DFT results

Rh/Rh(111), single adatom at an A-type step with alternating Rh and Zn edge atoms
functional: RPBE
remark: the same calculation in r2SCAN+rVV10 missed its lab check on barriers; the added element's arrangement is assumed
terrace hopping barrier, upper terrace: 0.133 eV
edge-diffusion activation barrier at the lower step edge (hop mechanism): 0.754 eV
downhill hopping barrier across the step, from the upper edge: 0.833 eV
Ehrlich-Schwoebel (ES) barrier, hopping mechanism, as descent saddle minus terrace saddle: 0.664 eV
step-edge exchange barrier for downward transport, referenced to the adatom at the upper edge: 0.220 eV
E$_{ES}$ (exchange), descent saddle relative to terrace saddle: 0.051 eV